Relaxed structures from a DFT study of P on Si's site next to Sc on Si's site in SiC (P63mc); 4H polytype, on the Si site with 4 C at 1.88 to 1.89 Å

They can include metastable forms, forms that only their symmetry keeps from distorting, and reference structures, such as a clean host or a free molecule. Many lattices were held, and may come from another functional. Learned potentials proposed many of the starting structures, and made any amorphous part.

A supercell with the defect (160 C, 1 Sc and 159 Si atoms, charge -1), relaxed in r2SCAN:
320
Lattice="-6.1558 -10.6622 10.0772 6.1558 10.6622 10.0772 -12.3116 5.3311 10.0772" pbc="T T T"
C 0 0.002 1.894
Si -1.538 -0.89 2.52
Si 0 1.775 2.522
C -3.075 -3.551 4.416
C -1.54 -0.892 4.416
C -3.075 1.777 4.417
C -0.007 1.764 4.416
Si -3.075 -5.325 5.039
Si -1.539 -2.665 5.039
Si -3.077 -0.001 5.038
Si -0.003 -0.006 5.039
Si 1.529 2.647 5.04
Si -4.61 2.666 5.038
Si -1.538 2.664 5.038
Si 3.045 5.311 5.028
C -3.076 -5.33 6.928
C -4.617 -2.666 6.927
C -1.539 -2.666 6.927
C -6.156 0 6.924
C -3.078 -0.001 6.927
C 0 -0.002 6.928
C -7.69 2.667 6.929
C -4.616 2.666 6.926
C -1.539 2.665 6.926
C 1.538 2.661 6.929
C -0.001 5.33 6.927
C 3.076 5.329 6.927
Si -4.617 -4.444 7.558
Si -6.157 -1.777 7.555
Si -3.076 -1.779 7.561
Si -7.696 0.889 7.557
Si -4.618 0.889 7.555
Si -1.539 0.889 7.558
Si -6.155 3.554 7.559
Si -3.077 3.553 7.558
Si 0.001 3.554 7.557
Si -1.538 6.219 7.557
Si 1.542 6.221 7.556
C -4.617 -4.443 9.45
C -6.16 -1.774 9.446
C -4.621 0.891 9.446
C -1.539 0.889 9.45
C -6.156 -7.108 9.453
C -7.695 -4.442 9.453
C -3.076 -1.778 9.456
C -7.696 0.889 9.452
C -9.23 3.554 9.455
C -6.155 3.555 9.453
C -3.077 3.554 9.453
C 0 3.554 9.453
C -4.616 6.219 9.453
C -1.539 6.22 9.453
C 1.541 6.22 9.456
C 3.061 8.895 9.478
Si -6.154 -5.331 10.078
Si -7.696 -2.664 10.076
Si -4.622 -2.662 10.07
Si -1.539 -2.666 10.104
Si -9.235 0.001 10.077
Si -6.158 0.001 10.076
Si -3.083 0.003 10.071
Si -10.769 2.667 10.084
Si -7.694 2.666 10.077
Si -4.618 2.666 10.077
Si -1.538 2.665 10.078
Si 1.54 2.665 10.077
Si -12.308 5.332 10.084
Si -9.234 5.331 10.077
Si -6.155 5.331 10.077
Si -3.077 5.331 10.077
Si 0.002 5.332 10.076
Si -1.54 7.997 10.077
Si 1.536 7.999 10.084
Si 4.617 7.996 10.066
C -4.632 -2.659 11.946
C -3.091 0.009 11.946
C -7.694 -7.997 11.966
C -4.618 -8.001 11.964
C -9.233 -5.331 11.966
C -6.155 -5.331 11.967
C -10.774 -2.665 11.966
C -7.7 -2.665 11.963
C -1.539 -2.666 12.011
C -9.234 0 11.967
C -6.158 0.001 11.964
C -10.769 2.664 11.972
C -7.695 2.666 11.966
C -4.62 2.669 11.964
C -1.539 2.664 11.967
C 1.542 2.67 11.964
C -9.234 5.33 11.966
C -6.157 5.331 11.965
C -3.078 5.329 11.965
C -0.001 5.33 11.966
C 3.076 5.33 11.972
C -7.695 7.994 11.965
C -4.615 7.992 11.964
C -1.539 7.996 11.966
C 1.536 7.994 11.972
C 4.617 7.997 11.964
C 3.078 10.665 11.972
Si -9.232 -8.884 12.599
Si -7.694 -6.22 12.598
Si -4.617 -6.226 12.6
Si -9.236 -3.553 12.597
Si -6.162 -3.552 12.6
Si -3.121 -3.578 12.591
Si -10.772 -0.888 12.6
Si -7.695 -0.888 12.597
Si -4.616 -0.889 12.592
Si -1.539 -0.841 12.591
Si -12.312 1.778 12.597
Si -9.233 1.777 12.6
Si -6.156 1.778 12.597
Si -3.083 1.779 12.6
Si 0.005 1.781 12.6
Si -10.773 4.443 12.598
Si -7.695 4.443 12.597
Si -4.618 4.444 12.597
Si -1.539 4.44 12.598
Si 1.54 4.444 12.6
Si -9.234 7.108 12.597
Si -6.156 7.109 12.598
Si -3.077 7.106 12.597
Si -0.001 7.107 12.6
Si 3.08 7.109 12.597
Si -4.617 9.768 12.601
Si -1.539 9.774 12.598
Si 1.54 9.773 12.598
C -3.287 -3.673 14.411
C -1.539 -0.651 14.411
C -4.64 -6.262 14.493
C -10.773 -6.22 14.492
C -7.701 -6.223 14.492
C -12.314 -3.553 14.492
C -9.25 -3.554 14.492
C -6.206 -3.553 14.494
C -13.85 -0.888 14.493
C -10.773 -0.889 14.494
C -7.699 -0.887 14.492
C -4.618 -0.889 14.488
C -12.312 1.777 14.493
C -9.234 1.777 14.494
C -6.159 1.779 14.492
C -3.104 1.817 14.494
C 0.026 1.817 14.494
C -10.773 4.442 14.493
C -7.695 4.441 14.492
C -1.537 4.445 14.492
C -4.624 4.455 14.492
C 1.546 4.456 14.494
C -9.234 7.104 14.492
C -6.157 7.108 14.492
C -3.07 7.096 14.492
C 0.001 7.109 14.494
C -4.594 9.732 14.494
C -7.696 9.775 14.488
C -1.533 9.771 14.492
C 1.54 9.773 14.493
C 0.016 12.439 14.492
Sc -1.54 -2.667 15.039
Si -12.312 -5.33 15.115
Si -9.236 -5.331 15.115
Si -6.161 -5.334 15.112
Si -13.852 -2.666 15.115
Si -10.779 -2.666 15.116
Si -7.716 -2.665 15.118
Si -4.652 -2.683 15.104
Si -12.312 0.001 15.117
Si -9.234 0 15.117
Si -6.154 -0.001 15.114
Si -3.08 0.037 15.105
Si 0.002 0.037 15.104
Si -10.773 2.666 15.117
Si -7.695 2.664 15.116
Si -4.628 2.683 15.117
Si -1.538 2.669 15.112
Si 1.549 2.683 15.117
Si -9.233 5.33 15.116
Si -6.159 5.336 15.115
Si -3.076 5.328 15.115
Si 0.001 5.332 15.115
Si -7.696 8.001 15.115
Si -4.607 7.979 15.116
Si -1.539 7.995 15.115
Si 1.54 7.997 15.115
Si -6.124 10.643 15.105
Si -3.073 10.66 15.112
Si 0.002 10.662 15.114
C -12.311 -5.33 17.004
C -9.234 -5.331 17.004
C -13.85 -2.665 17.003
C -10.774 -2.665 17.004
C -7.7 -2.664 17.006
C -4.62 -2.666 17.004
C -12.312 0.001 17.005
C -9.234 0 17.005
C -6.157 -0.001 17.004
C -3.08 0.001 17.004
C 0.001 0.001 17.003
C -10.773 2.667 17.006
C -7.695 2.665 17.004
C -4.621 2.668 17.006
C -1.539 2.665 17.004
C 1.542 2.668 17.005
C -9.233 5.332 17.003
C -6.157 5.331 17.005
C -3.078 5.33 17.005
C 0 5.331 17.004
C -7.695 7.998 17.005
C -4.616 7.992 17.006
C -1.54 7.996 17.003
C -6.155 10.661 17.005
C -3.078 10.662 17.004
C -4.614 13.329 17.004
C -1.539 -2.666 17.181
Si -13.852 -4.443 17.635
Si -10.773 -4.443 17.635
Si -15.39 -1.778 17.634
Si -12.313 -1.778 17.634
Si -9.235 -1.777 17.637
Si -6.154 -1.78 17.634
Si -13.851 0.891 17.639
Si -10.772 0.889 17.636
Si -7.694 0.887 17.635
Si -4.614 0.887 17.634
Si -1.539 0.883 17.633
Si -12.314 3.553 17.639
Si -9.232 3.556 17.634
Si -6.156 3.554 17.636
Si -3.078 3.552 17.634
Si 0 3.552 17.635
Si -10.771 6.219 17.635
Si -7.694 6.222 17.635
Si -4.617 6.218 17.636
Si -1.539 6.218 17.635
Si -9.235 8.888 17.634
Si -6.155 8.889 17.635
Si -3.08 8.885 17.634
Si -4.62 11.553 17.634
Si -3.08 14.215 17.634
Si -3.074 -1.781 17.656
Si -7.695 11.556 17.657
C -16.927 -4.441 19.531
C -13.85 -4.443 19.53
C -15.389 -1.781 19.525
C -12.312 -1.781 19.525
C -9.235 -1.776 19.532
C -6.159 -1.776 19.532
C -13.851 0.891 19.534
C -10.772 0.888 19.528
C -7.695 0.889 19.531
C -4.619 0.891 19.531
C -1.538 0.887 19.533
C -12.314 3.552 19.534
C -9.23 3.556 19.525
C -6.155 3.555 19.531
C -3.077 3.554 19.53
C -10.769 6.22 19.525
C -7.693 6.22 19.531
C -4.616 6.218 19.531
C -9.235 8.882 19.531
C -6.154 8.882 19.532
C -3.079 8.886 19.529
C -4.618 11.551 19.533
C -7.695 11.53 19.556
C -6.138 14.226 19.555
Si -15.39 -0.006 20.149
Si -12.312 -0.006 20.149
Si -10.768 2.668 20.149
Si -12.307 5.334 20.149
Si -16.928 -2.667 20.153
Si -13.851 -2.667 20.154
Si -10.773 -2.666 20.154
Si -9.235 0.001 20.156
Si -6.156 0.001 20.154
Si -3.081 0.002 20.161
Si -7.693 2.667 20.154
Si -4.617 2.666 20.154
Si -1.538 2.663 20.153
Si -9.233 5.332 20.154
Si -6.155 5.332 20.155
Si -3.077 5.331 20.155
Si -7.695 7.997 20.154
Si -4.617 7.996 20.154
Si -9.234 10.658 20.162
Si -6.156 10.658 20.162
C -15.392 -0.015 22.024
C -12.31 -0.015 22.024
C -9.234 0.001 22.045
C -6.155 0 22.044
C -10.758 2.672 22.024
C -7.689 2.667 22.041
C -4.614 2.666 22.043
C -12.299 5.341 22.024
C -9.231 5.333 22.042
C -6.154 5.332 22.044
C -7.694 7.998 22.044
C -6.152 10.661 22.05
Si -13.851 -0.886 22.67
Si -12.27 1.754 22.669
Si -9.228 1.78 22.678
Si -6.152 1.778 22.674
Si -10.773 4.443 22.67
Si -7.694 4.443 22.675
Si -4.616 4.443 22.674
Si -9.234 7.11 22.674
Si -6.156 7.109 22.674
Si -7.694 9.775 22.675
C -12.105 1.659 24.489
C -9.185 1.779 24.571
C -10.772 4.443 24.565
C -7.691 4.444 24.57
C -9.231 7.111 24.569
Si -10.739 2.649 25.182
Si -7.673 2.666 25.194
Si -9.236 5.33 25.192
C -9.233 5.332 27.082
Si -12.316 3.551 27.733
Si -10.776 6.218 27.711
